First-principles data

[HSE12s] Sc6AlSn (P4/mmm), Pb substituting for Sn, 1 in 4: electronic DOS in a window of about ±0.4 eV centered on the Fermi energy = 1.268 states/eV per atom